DFT results

| Formula | Symmetry | Case | Method | Remark | net spin moment [μB per atom] |
|---|---|---|---|---|---|
| Tc4Mn3B3 | Cmc21 | - | PBE | - | 0.0 |
| HfTi<sub>2</sub>VO<sub>8</sub> | Imm2, no. 44 | - | HSE06 | - | 0.1 |
| Sr2AlMnO5F | Pmmm | - | PBE | not the ground state | 0.3 |
| LuNi<sub>5</sub> | P6/mmm, no. 191 | shear strain of +1.12% between the [0001] and [11-20] directions | RPBE | - | 0.3 |
| MnCoPtNi | Pmmm, no. 47 | - | PBEsol | doubtful | 1.2 |
| MnNiP<sub>2</sub>O<sub>8</sub> | P2<sub>1</sub>/m, no. 11 | - | r2SCAN | - | 0.4 |
| Ba2LaRuO6 | R-3 | at 1.5 GPa | PBEsol | - | 0.3 |
| SrNiPO5 | C2 | - | r2SCAN | - | 0.1 |